DFT results

We ran rev-vdW-DF2 on the reaction Ta(NH2)Cp(CO)3* → Ta(NH2)Cp(CO)2* + CO* on N-terminated ε-TaN(10-11) (remark: this method missed its lab check; no saddle was found on the path) and found that its peak energy of the proposed reaction pathway with respect to the adsorbed reactant is 0.20 eV.